First-principles data

polar orthorhombic (Pca21) Hf0.5Zr0.5O2 with Sr on 3.12% of the cation sites and compensating vacancies on 1.56% of the O sites ((111) film at -3% biaxial strain, one quasi-random Zr16Hf15SrO63 cell, uniform polarization reversal through the tetragonal structure) was studied in r2SCAN+rVV10 (remark: not checked against measurements; the tetragonal structure is distorted), where its switching barrier equals 49.1 meV per formula unit, its energy of the reversed state relative to the start, with the dopants left in place equals 47.6 meV per formula unit, its spontaneous polarization (half the charge switched along c) equals 51.5 μC/cm² and its spontaneous polarization (normal to the film) equals 31.0 μC/cm².